DFT results

With DD-RSH-CAM, we obtain for selenium incorporated on the oxygen sublattice in HfO2 (Pca21) (on the 4a site with 3 Hf + 1 O neighbours at a mean 2.21 Å) (remark: this charge state isn't settled) a distance from the Se atom to its nearest neighbour, Hf (charge -1) of 2.46 Å, a displacement of the Se atom from the lattice site (charge -1) of 0.45 Å, a distance from the Se atom to its nearest neighbour, Hf (charge -2) of 2.47 Å, a displacement of the Se atom from the lattice site (charge -2) of 0.42 Å, a distance from the Se atom to its nearest neighbour, Hf (charge -3) of 2.50 Å and a displacement of the Se atom from the lattice site (charge -3) of 0.46 Å.